Calculated properties

* barium oxide in P63/mmc, no. 194: LDA lowest optical phonon frequency at Γ (imaginary shown as negative) 73.97 cm⁻¹